Simulation summary

At the rev-vdW-DF2//r²SCAN+rVV10 level, the reaction AsH3(g) → AsH2* + H* (dissociative adsorption) at the two atoms of one dimer (bare As and bare As) on clean β2(2×4)-reconstructed GaAs(001) (one of the top dimers, in-plane cell area 2.55 nm²) (remark: not checked against measurements) shows a reaction energy (from the separated reactants to the product) of 1.08 eV.

At the optB88-vdW//r²SCAN+rVV10 level, the reaction RuO4 → RuO4* (with its Ru=O added across a bond of the surface's Si, which opens) on a-SiO<sub>2</sub> surface covered with fluorine at 4.1 atoms/nm² (1.45 nm² supercell) (remark: not checked against measurements; one patch of a glass that a learned potential made; the product is barely a minimum; the slab has a lower form) shows a reaction energy (from the separated reactants to the adsorbed products) of 0.48 eV.

At the r²SCAN+rVV10//rev-vdW-DF2 level, CH<sub>3</sub>CNHCH<sub>2</sub>* ⟶ CH<sub>3</sub>CNCH<sub>2</sub>* + H* at the Ni-terminated (100) facet of δ-phase Ni<sub>2</sub>Si (lattice constants b < a < c) (remark: not checked against measurements) shows a reaction energy (each species adsorbed separately) of 0.23 eV.

At the RPBE//rev-vdW-DF2 level, the elementary step CH<sub>3</sub>N(C)CH<sub>2</sub>* + O* → CH<sub>3</sub>N(C)CH* + OH* on Ni(111) (remark: not checked against measurements) shows a reaction energy (each species adsorbed separately) of 0.40 eV.

At the r²SCAN+rVV10//rev-vdW-DF2 level, NHNH(a) → NHN(a) + H(a) on the Ru(10-11) facet (remark: not checked against measurements) shows a reaction energy (each species adsorbed separately) of -0.21 eV.

According to ωB97M-V//r²SCAN+rVV10, the reaction H* + H* → H2(g) (recombinative desorption; both atoms leave one Ge atom) with both atoms from the first of two neighbouring top atoms that aren't dimerised (GeH-H and GeH-H) on H-covered Si(001)-2×1, with its top two layers of Ge (2.36 nm² cell) (remark: not checked against measurements) has a reaction energy (to the separated products) of 1.03 eV and a reaction energy (to the adsorbed products, before desorption) of 1.20 eV.

At the r²SCAN+rVV10 level, the etch step CCl4(g) → CCl3 (near the surface, with no covalent bond to it) + Cl (on 2 Hf), where the CCl3 is held as a cation (CCl4 breaking its C-Cl bond) on clean (001) facet of m-HfO<sub>2</sub> (1.06 nm² surface cell) (remark: not checked against measurements; the product is barely a minimum; the surface is metastable, as it has a lower form) shows a reaction energy (from the separated reactants to the product) of -0.18 eV.

At the HSE06-D3(BJ)//r²SCAN+rVV10 level, the reaction [C2H3O2]* + Mo(cht)(CO)3 → [C2H3O2]Mo(cht)(CO)2* + CO (Mo(cht)(CO)3 = tricarbonyl(cycloheptatriene)molybdenum) at a full inhibitor layer of acetic acid (bound by AcOH + OH* → C2H3O2* + H2O; 5.4 per nm²) on a-Al<sub>2</sub>O<sub>3</sub> (7.2 OH/nm²) (1.11 nm² supercell) (remark: not checked against measurements; one patch of a glass that a learned potential made; the reference layer relaxed to a lower form; the slab has a lower form) shows a reaction energy (from the separated reactants to the adsorbed products) of 0.53 eV and a reaction energy (from the separated reactants to the separated products) of 0.78 eV.

At the RPBE//rev-vdW-DF2 level, the reaction Al(CH3CH(CH2)CH3)3* → Al(CH3CH(CH2)CH3)2* + CH3CH(CH2)CH3* on Al-terminated θ-CuAl2(001) (remark: this method puts whole depositions too far uphill) shows a reaction energy (each species adsorbed separately) of -0.52 eV.

At the optB88-vdW//rev-vdW-DF2 level, CH<sub>3</sub>OH(a) → CH<sub>2</sub>OH(a) + H(a) on the Mo(111) facet (remark: not checked against measurements) shows a reaction energy (each species adsorbed separately) of -0.28 eV.

At the rev-vdW-DF2//r²SCAN+rVV10 level, the reaction EtSH → SH* + C2H5* (EtSH = ethanethiol) on TiN(100) (clean surface) (1.16 nm² supercell) (remark: not checked against measurements) shows a reaction energy (from the separated reactants to the adsorbed products) of -1.07 eV.

At the optB88-vdW//r²SCAN+rVV10 level, the reaction aniline → NHPh* + H* (by N-H scission) on clean Ta(110) surface (1.23 nm² supercell) (remark: not checked against measurements) shows a reaction energy (from the separated reactants to the adsorbed products, with the surface annealed) of -4.03 eV.

According to r²SCAN+rVV10, the reaction MoO2Cl2 → MoO2Cl* + Cl* at a full inhibitor layer of butanethiol (bound by BuSH → C4H9S* + ½ H2; 6.1 per nm²), less one molecule per cell, on bare Cu(111) (1.48 nm² cell) (remark: not checked against measurements; the inhibitors move aside, over an unknown barrier) has a reaction energy (from the separated reactants to the adsorbed products) of -1.25 eV.

According to RPBE//rev-vdW-DF2, dissociation of cyclic CH(SiCl<sub>2</sub>)CHCHCHCH* into (Cp)* + SiCl<sub>2</sub>* on Co/Si-terminated CoSi<sub>2</sub>(110) (remark: not checked against measurements) has a reaction energy (each species adsorbed separately) of 0.20 eV.

According to HSE06-D3(BJ)//r²SCAN+rVV10, the etch step *Zr + *OH + HBr(g) → *Zr-Br + H2O(g) (HBr turning OH into H2O; once the site has reacted with 1 HBr) on clean (-111) facet of m-ZrO<sub>2</sub> (1.33 nm² surface cell) (remark: not checked against measurements; other bonds change too) has a reaction energy (from the separated reactants to the separated products, at the best site found) of -0.61 eV.

According to optB88-vdW//rev-vdW-DF2, IrF<sub>6</sub> + Al → IrF<sub>5</sub> + AlF (all species adsorbed on Al/Ir-terminated IrAl(110)) (remark: this method puts whole depositions too far uphill; the surface itself rearranges) has a reaction energy (each species adsorbed separately) of -3.60 eV.

According to optB88-vdW//r²SCAN+rVV10, the reaction ethanedithiol → C2H5S2* + H* (ethanedithiol = 1,2-ethanedithiol) on clean W(110) surface (1.13 nm² supercell) (remark: not checked against measurements) has a reaction energy (from the separated reactants to the adsorbed products) of -4.13 eV.

At the r²SCAN+rVV10//rev-vdW-DF2 level, the reaction CHC* → CH* + C* on Co/Si-terminated CoSi(100) (remark: not checked against measurements; the surface itself rearranges; the slab's lower magnetic state isn't used) shows a reaction energy (each species adsorbed separately) of 0.52 eV.

At the rev-vdW-DF2 level, the elementary step CH<sub>3</sub>CH* + * → CH<sub>2</sub>CH* + H* on Mo<sub>3</sub>Si(110) with Si termination (remark: not checked against measurements) shows a reaction energy (each species adsorbed separately) of 0.22 eV.

According to r²SCAN+rVV10, the etch step (*Si)GeI3 + H(g) → *Si• + GeHI3(g) (H• breaking the last Ge-Si back bond, from the Ge side) on Si(111) covered by 1 ML H (one per top Si atom) (1.15 nm² surface cell) (remark: not checked against measurements; its electronic state is in doubt) has a reaction energy (from the separated reactants to the adsorbed products, before desorption) of -0.96 eV and a desorption energy of the gaseous product of 0.38 eV.

At the r²SCAN+rVV10//rev-vdW-DF2 level, the Si<sub>2</sub>H<sub>6</sub>* + I* -> SiH<sub>3</sub>SiH<sub>2</sub>* + HI* step on the Si-terminated tetragonal MoSi<sub>2</sub>(112) slab (remark: not checked against measurements) shows a reaction energy (each species adsorbed separately) of 0.66 eV.

According to optB88-vdW//r²SCAN+rVV10, the reaction O-H* + HfCp(OMe)3 → O-Hf(C5H5)(OMe)2* + MeOH (HfCp(OMe)3 = (cyclopentadienyl)trimethoxohafnium) on Cu2O(100) with 5.6 bridging OH per nm² (a model of copper's native oxide) (1.43 nm² cell) (remark: not checked against measurements) has a reaction energy (from the separated reactants to the adsorbed products) of -1.56 eV, a reaction energy (from the separated reactants to the separated products) of -0.98 eV and a desorption energy of the gaseous product of 0.58 eV.

At the r²SCAN+rVV10 level, the etch step (*N)2(*NH)SiBr + H2O(g) → (*N)2SiBr(OH)···*NH2 (H2O adding across the Si-N back bond (to *NH)) on (0001) surface of β-Si<sub>3</sub>N<sub>4</sub> terminated by NH<sub>2</sub> (6.0 nm⁻²) and NH (6.0 nm⁻²) (1.50 nm² surface cell) (remark: not checked against measurements; other bonds change too; the product isn't quite the equation's) shows a reaction energy (from the separated reactants to the product) of -1.19 eV.

At the optB88-vdW//rev-vdW-DF2 level, Rh–ligand bond breaking in Rh(CH<sub>3</sub>CH(CH<sub>2</sub>)CH<sub>3</sub>)(PF<sub>3</sub>)<sub>2</sub>* to produce Rh(PF<sub>3</sub>)<sub>2</sub>* + CH<sub>3</sub>CH(CH<sub>2</sub>)CH<sub>3</sub>* on the Al/Rh-terminated RhAl(110) slab (remark: this method puts whole depositions too far uphill) shows a reaction energy (each species adsorbed separately) of -0.42 eV.

At the optB88-vdW//rev-vdW-DF2 level, the fragmentation of adsorbed CH<sub>2</sub>NH into CH<sub>2</sub> and NH adspecies on Al-terminated Al<sub>3</sub>Ti(110) (remark: not checked against measurements) shows a reaction energy (each species adsorbed separately) of -1.14 eV.

According to RPBE//r²SCAN+rVV10, the etch step *Ni + *Cl → NiCl(g) (the Ni is an adatom, and takes Cl from the terrace) on NiAl(110) with 1.1 Cl per nm² on its terrace (0.92 nm² cell) (remark: not checked against measurements; another form of the site takes a further ligand with no barrier; the open-shell product is less sure) has a reaction energy (to the separated products) of 2.18 eV.

According to rev-vdW-DF2, the splitting of surface-bound CO<sub>2</sub> into surface-bound CO and one oxygen adatom on the nickel/silicon-terminated (010) face of NiSi (b the shortest axis, c the longest) (remark: not checked against measurements) has a reaction energy (each species adsorbed separately) of -0.67 eV.

According to optB88-vdW//rev-vdW-DF2, the reaction Al(CH<sub>3</sub>)<sub>2</sub>* + TaF<sub>5</sub>* → Al(CH<sub>3</sub>)<sub>2</sub>F* + TaF<sub>4</sub>* on the Al-terminated Al<sub>3</sub>Ta(110) surface (remark: this method puts whole depositions too far uphill) has a reaction energy (each species adsorbed separately) of -0.74 eV.

At the r²SCAN+rVV10//rev-vdW-DF2 level, the elementary step RuO(OH)* + * → RuO<sub>2</sub>* + H* on RuAl(100) with Al termination (remark: this method puts whole depositions too far uphill) shows a reaction energy (each species adsorbed separately) of 0.20 eV.

At the r²SCAN+rVV10//rev-vdW-DF2 level, the Al(C<sub>2</sub>H<sub>5</sub>)Cl<sub>2</sub>* → Al(C<sub>2</sub>H<sub>5</sub>)Cl* + Cl* step on the Al-terminated γ-TiAl(110) slab (remark: this method puts whole depositions too far uphill; the slab's lower magnetic state isn't used) shows a reaction energy (each species adsorbed separately) of 0.23 eV.

According to RPBE//rev-vdW-DF2, the reaction BHN(C(CH3)(NCH3))(CH3)* → BN(C(CH3)(NCH3))(CH3)* + H* on Rh(111) (remark: not checked against measurements) has a reaction energy (each species adsorbed separately) of -0.97 eV.

According to optB88-vdW//rev-vdW-DF2, MoO(NH<sub>3</sub>)Cl<sub>2</sub>*-to-MoO(HCl)(NH<sub>2</sub>)Cl* conversion on Mo/N-terminated beta-Mo<sub>2</sub>N(001) (remark: this method puts whole depositions too far uphill) has a reaction energy (each species adsorbed separately) of 1.45 eV.